Formula & Symmetry & Functional & Remark & Lowest direct band-to-band transition energy minus band gap in DD-r2SCANH [eV] \\
\hline
LiZnSnSbO6 & Pnn2, no. 34 & DD-r2SCANH with spin-orbit coupling & - & 0.05 \\
Rb5Li4CuMg2Zn3TeS9 & Imm2, no. 44 & DD-r2SCANH with spin-orbit coupling & - & 0.00 \\
thallium niobate & P21/c, no. 14 & DD-r2SCANH with spin-orbit coupling & - & 0.08 \\
AlAsSe3 & C2/m, no. 12 & DD-r2SCANH with spin-orbit coupling & - & 0.31 \\
CaCdP2S6 & C2 & DD-r2SCANH with spin-orbit coupling & - & 0.14 \\
Sr2Mg2ON2 & R-3m, no. 166 & DD-r2SCANH with spin-orbit coupling & - & 0.20 \\
brannerite-type zinc metavanadate & C2/m, no. 12 & DD-r2SCANH with spin-orbit coupling & - & 0.03 \\
Na5In2Ga3O10 & C2/m, no. 12 & DD-r2SCANH with spin-orbit coupling & - & 0.10 \\
GeS & Pmc21 & DD-r2SCANH with spin-orbit coupling & - & 0.28 \\
BiMgZnVO6 & P21/m, no. 11 & DD-r2SCANH with spin-orbit coupling & - & 0.12 \\
LiAlC & P4/nmm & DD-r2SCANH & - & 1.43 \\
cubic pyrochlore bismuth pyrotitanate & - & DD-r2SCANH with spin-orbit coupling & - & 0.00 \\
TlBaBiWO6 & R3, no. 146 & DD-r2SCANH with spin-orbit coupling & - & 0.07 \\
CuP15 & P-1 & DD-r2SCANH with spin-orbit coupling & - & 0.06 \\
Th3SnO7 & P4/nmm, no. 129 & DD-r2SCANH with spin-orbit coupling & - & 0.47 \\
thoreaulite (SnTa2O6) & - & DD-r2SCANH with spin-orbit coupling & - & 0.02 \\
Sr2MgMoO6 & I4/m & DD-r2SCANH with spin-orbit coupling & - & 0.02 \\
LaCuMgS3 & Cmcm & DD-r2SCANH with spin-orbit coupling & - & 0.21 \\
Ge2TeS3 & I-4, no. 82 & DD-r2SCANH with spin-orbit coupling & - & 0.00 \\
PrScO3 & Pnma & DD-r2SCANH & 4f levels left out & 0.00 \\
AgZn2AlTe4 & I-42m & DD-r2SCANH with spin-orbit coupling & - & 0.00 \\
MgAl2Te4 & I-4, no. 82 & DD-r2SCANH with spin-orbit coupling & - & 0.00 \\
LuCuZnSe3 & R3m & DD-r2SCANH with spin-orbit coupling & - & 0.36 \\
CsWO3F & P-6, no. 174 & DD-r2SCANH with spin-orbit coupling & - & 0.56 \\